When monoclinic GaAl3In4S4Se4 (#6) is calculated with r2SCAN+D4 (remark: doubtful), the average electron effective mass is 0.61 m₀.
When cubic Al4AsP3 (#215) is calculated with DFT-LDA, the average electron effective mass is 0.29 m₀.
We ran LAK on tetragonal SnHfSi2O8 (#119) and found that its average electron effective mass is 0.45 m₀.
We ran LAK on a sheet of BiSbSeTe2 (R3m) (1 layer) (remark: doubtful: differences from other cells or methods may come from unequal k-meshes, smearings or other settings) and found that its average electron effective mass is 0.12 m₀.